Compound & Space group & System & Method & Remark & Surface energy [J/m2] \\
\hline
Zr3TiN4 (1 0 0) surface & No. 139 & 6.7 Å thick film & GGA-PBEsol & - & 1.53 \\
La2NSeF & C2/m & (110) surface, 3.8 Å film & GGA-PBEsol & doubtful: the cells may differ in a second way, such as a distortion that only some of them made, so their differences needn't come from the stated change & 0.87 \\
Ta3WRu2 (0 0 1) surface & No. 74 & 20.1 Å thick film & PET-OMAD-S (machine-learned potential) & - & 2.97 \\
W4Rh5Zn & P4/mmm & (101) surface, 8.2 Å film & GGA-PBEsol & - & 3.18 \\
Heusler TiFe2Ga (1 1 0) surface & - & 8.1 Å thick film & r²SCAN & - & 1.86 \\
K2UF6 (10-10) surface & No. 189 & 11.3 Å thick film & r²SCAN & - & 0.41 \\
MnRu5Al4 (1 1 0) surface & No. 123 & 4.2 Å thick film & PET-OMat-S (machine-learned potential) & - & 2.26 \\
Fe2AlSi (1 1 0) surface & No. 123 & 11.8 Å thick film & r²SCAN & - & 1.89 \\
Pt2CuZn (11-20) surface & No. 166 & 4.1 Å thick film & GGA-PBEsol & - & 2.01 \\
Co3Cu2Al2 (11-20) surface & No. 160 & 3.9 Å thick film & MACE-MPA-0 (machine-learned potential) & - & 1.64 \\
Ti3Pt2NiSi3 (11-20) surface & No. 156 & 8.1 Å thick film & r²SCAN+rVV10 & - & 2.54 \\
KZnSb (11-20) surface & No. 187 & 9.0 Å thick film & r²SCAN & - & 0.47 \\
LaBi3 (1 0 0) surface & No. 139 & 4.7 Å thick film & GGA-PBEsol & - & 0.64 \\
Rh7In3 (1 1 0) surface & No. 12 & 7.7 Å thick film & r²SCAN+D3(BJ)+SOC & doubtful: it includes the strain energy of another functional's geometry & 2.29 \\
CaAgGe2 & P21/m & (010) surface, 4.2 Å film & HSE & doubtful: it includes the strain energy of another functional's geometry & 0.82 \\
Na4AgI5 (11-20) surface & No. 166 & 6.7 Å thick film & HSE & - & 0.20 \\
rock-salt ScSe (1 1 0) surface & - & 15.3 Å thick film & PET-MAD-S 1.6 (machine-learned potential) & - & 0.94 \\
NaAuI3 (0 1 0) surface & No. 12 & 8.1 Å thick film & rVV10 & doubtful: it includes the strain energy of another functional's geometry & 0.20 \\
rock-salt AgF (0 0 1) surface & No. 225 & 9.8 Å thick film & DFT-LDA & doubtful: it includes the strain energy of another functional's geometry & 0.36 \\
MnPd4 (0 0 1) surface & No. 87 & 3.9 Å thick film & PET-OMat-S (machine-learned potential) & not the ground state & 1.53 \\
VPt7 (1 0 0) surface & No. 139 & 3.9 Å thick film & HSE & doubtful: it includes the strain energy of another functional's geometry & 2.23 \\
ThSi2 & P6/mmm & (11-20) surface, 12.3 Å film & SevenNet-0 (machine-learned potential) & - & 0.72 \\
CsC2N5 (0 0 1) surface & No. 15 & 15.0 Å thick film & r²SCAN & - & 0.08 \\
PbSn2S2Se (1 1 0) surface & No. 36 & 17.0 Å thick film & HSE & doubtful: the cells may differ in a second way, such as a distortion that only some of them made, so their differences needn't come from the stated change & -0.02 \\
YCo2Zn (11-20) surface & No. 160 & 4.0 Å thick film & HISS & doubtful: it includes the strain energy of another functional's geometry & 1.42 \\
YNi4Ga2Al (11-20) surface & No. 166 & 10.0 Å thick film & GGA-PBEsol & - & 1.71 \\
K6O2Se (11-20) surface & No. 162 & 13.8 Å thick film & GGA-PBEsol & - & 0.26 \\
HfV2P (1 0 0) surface & No. 63 & 8.3 Å thick film & r²SCAN & - & 2.76 \\
NbCoP (10-10) surface & No. 189 & 10.4 Å thick film & r²SCAN & - & 2.66 \\
Ca3STe2 (11-20) surface & No. 164 & 6.4 Å thick film & GGA-PBEsol & - & 0.76 \\
In2Al3P4Sb (0 1 0) surface & No. 8 & 6.1 Å thick film & r²SCAN & - & 0.81 \\
AgCl (11-20) surface & No. 160 & 8.4 Å thick film & WC & doubtful: it includes the strain energy of another functional's geometry & 0.09 \\